Simulation summary

Calculations on the reaction TiCl2* → TiCl* + Cl* (further dissociation; following TiCl4 → TiCl3* + Cl* and then TiCl3* → TiCl2* + Cl*; the grafted Ti is bonded to four Mo of the surface) on Mo(110) clean surface (1.12 nm² surface cell) with transition-state theory on RPBE//r²SCAN+rVV10 (remark: not checked against measurements) yield a log10 of the rate constant in s⁻¹ from the start of the path at 100 °C of 5.6, a log10 of the rate constant in s⁻¹ from the start of the path at 200 °C of 7.1, a log10 of the rate constant in s⁻¹ from the start of the path at 300 °C of 8.0 and a log10 of the rate constant in s⁻¹ from the start of the path at 400 °C of 8.7.